Task: estimate the DFT (PBE) result for InGa3As2Sb2 (Pm) (+2.25% shear strain between [001] and [010]) (remark: doubtful).
Answer: density of states within about 0.2 eV of the Fermi energy 0.069 states/eV per atom

Task: estimate the DFT (PBEsol) result for WMoSi4 (C2/m) (+2% biaxial strain in the (001) plane, other dimensions held).
Answer: density of states within about 0.2 eV of the Fermi energy 0.100 states/eV per atom, total energy per atom referenced to zero strain 17.77 meV per atom and mean in-plane stress σ∥ (positive = tensile) 10.53 GPa

Q: What does DFT-LDA give for GePdPt3Si3 (Pm, no. 6) (+1% uniaxial strain along [100])?
A: The density of states within about 0.2 eV of the Fermi energy is 0.236 states/eV per atom, the total energy per atom referenced to zero strain is 0.644 meV per atom and the uniaxial stress σ (positive in tension) is 1.580 GPa.

Q: What does DFT (PBEsol) give for Co2FP (R-3m, no. 166) (at 6 GPa)?
A: The density of states within about 0.2 eV of the Fermi energy is 0.665 states/eV per atom and the average electron speed at the Fermi level is 2.793 10⁵ m/s.